DFT results

Q: What does HSE give for Au on Si's site next to Te on Si's site in diamond cubic Si [Fd-3m] (charge 0, spin 1/2, about Cs symmetry, nucleus: Si with 4 Si at 2.36 to 2.37 Å, 3.81 Å from the atom with the most spin, mean of 2 alike) (remark: the isotropic part lacks core polarization)?
A: The isotropic hyperfine interaction with the ²⁹Si nucleus is -22.2 MHz and the A_dip(²⁹Si) (A∥ = A_iso + 2A_dip) is -3.93 MHz.

Task: estimate the PBEsol on HSE06 geometries result for Tc on Si's site in alpha-quartz SiO2 [P3221] (charge +1, spin 1, about C2 symmetry, nucleus: Si with 4 O at 1.59 to 1.66 Å, 3.23 Å from the atom with the most spin, mean of 2 alike) (remark: the isotropic part lacks core polarization).
Answer: isotropic hyperfine interaction with the ²⁹Si nucleus -8.52 MHz and A_dip(²⁹Si) (A∥ = A_iso + 2A_dip) -1.03 MHz

Q: What does DD-PBE0 on HSE06 geometries give for a defect pair of a phosphorus-on-silicon substitution and a phosphorus-on-silicon substitution in hafnon (hafnium orthosilicate) (charge +1, spin 1/2, about C1 symmetry, nucleus: Si with 4 O at 1.62 to 1.63 Å, 5.51 Å from the atom with the most spin) (remark: this charge is never the stable one; the isotropic part lacks core polarization)?
A: The isotropic hyperfine interaction with the ²⁹Si nucleus is -1.71 MHz and the A_dip(²⁹Si) (A∥ = A_iso + 2A_dip) is -0.20 MHz.

Q: What does r2SCAN on HSE06 geometries give for a rhodium-on-silicon substitution in beta-silicon nitride (charge -2, spin 3/2, about Cs symmetry, nucleus: Si with 4 N at 1.64 to 1.76 Å, 3.08 Å from the atom with the most spin, mean of 2 alike) (remark: the isotropic part lacks core polarization)?
A: The isotropic hyperfine interaction with the ²⁹Si nucleus is -4.52 MHz and the A_dip(²⁹Si) (A∥ = A_iso + 2A_dip) is 0.47 MHz.

Q: What does HSE give for a defect pair of a nitrogen-on-carbon substitution and antisite silicon on the carbon sublattice in 4H-silicon carbide (4H polytype, charge 0, spin 1/2, on the hexagonal site of C and the quasi-cubic site of C, about Cs symmetry, nucleus: Si with 4 Si at 2.15 to 2.19 Å, part of the defect, 2.17 Å from the atom with the most spin) (remark: this charge is never the stable one; rough, as it's sensitive to the k-mesh; the isotropic part lacks core polarization)?
A: The isotropic hyperfine interaction with the ²⁹Si nucleus is -27.3 MHz and the A_dip(²⁹Si) (A∥ = A_iso + 2A_dip) is -1.37 MHz.

Q: What does HSE give for vanadium in an interstitial position in zinc-blende SiGe (an ordered alloy, charge 0, spin 1/2, about C3v symmetry, nucleus: Si with 4 Ge at 2.38 to 2.42 Å and 1 V at 2.53 Å, 2.53 Å from the atom with the most spin) (remark: the ground state is unsure; the isotropic part lacks core polarization)?
A: The isotropic hyperfine interaction with the ²⁹Si nucleus is 41.1 MHz and the A_dip(²⁹Si) (A∥ = A_iso + 2A_dip) is 0.29 MHz.

Q: What does PBEsol on HSE06 geometries give for a defect pair of a silicon-on-aluminum substitution and a silicon-on-aluminum substitution in alpha-aluminum oxide (charge -1, spin 1/2, about C3 symmetry, nucleus: Si with 3 O at 1.63 Å and 1 Si at 2.15 Å, part of the defect, 2.15 Å from the atom with the most spin) (remark: this charge is never the stable one; the isotropic part lacks core polarization)?
A: The isotropic hyperfine interaction with the ²⁹Si nucleus is -13.1 MHz and the A_dip(²⁹Si) (A∥ = A_iso + 2A_dip) is -1.55 MHz.

Q: What does DD-PBE0 on HSE06 geometries give for a defect pair of a fluorine-on-oxygen substitution and a lanthanum-on-zirconium substitution in ZrSiO4 (zirconium orthosilicate) [I41/amd, tetragonal] (charge +1, spin 1/2, about C1 symmetry, nucleus: Si with 4 O at 1.60 to 1.65 Å, 1.65 Å from the atom with the most spin) (remark: the defect's images may have set the spin's place; the isotropic part lacks core polarization)?
A: The isotropic hyperfine interaction with the ²⁹Si nucleus is 24.5 MHz and the A_dip(²⁹Si) (A∥ = A_iso + 2A_dip) is -0.95 MHz.

Q: What does r2SCAN on HSE06 geometries give for a defect pair of a silicon-on-yttrium substitution and the oxygen vacancy in bixbyite yttria (charge +2, spin 1/2, on the Y site with 6 O at a mean 2.28 Å, about C1 symmetry, nucleus: Si with 4 O at 1.68 to 1.69 Å, part of the defect, 3.74 Å from the atom with the most spin) (remark: the isotropic part lacks core polarization)?
A: The isotropic hyperfine interaction with the ²⁹Si nucleus is 2.22 MHz and the A_dip(²⁹Si) (A∥ = A_iso + 2A_dip) is -0.30 MHz.

Task: estimate the DD-PBE0 on HSE06 geometries result for a defect pair of a fluorine-on-oxygen substitution and a silicon-on-germanium substitution in α-quartz germania (charge 0, spin 1/2, about C1 symmetry, nucleus: Si with 1 F at 1.60 Å and 3 O at 1.60 to 1.62 Å, part of the defect, 3.58 Å from the atom with the most spin) (remark: this charge is never the stable one; the isotropic part lacks core polarization).
Answer: isotropic hyperfine interaction with the ²⁹Si nucleus -2.37 MHz and A_dip(²⁹Si) (A∥ = A_iso + 2A_dip) -0.43 MHz

Q: What does PBEsol on HSE06 geometries give for Cr on Si's site in Si2N2O [Cmc21] (charge -2, spin 2, about C1 symmetry, nucleus: Si with 1 O at 1.65 Å and 3 N at 1.65 to 1.76 Å, 3.03 Å from the atom with the most spin) (remark: the isotropic part lacks core polarization)?
A: The isotropic hyperfine interaction with the ²⁹Si nucleus is -6.81 MHz and the A_dip(²⁹Si) (A∥ = A_iso + 2A_dip) is -0.43 MHz.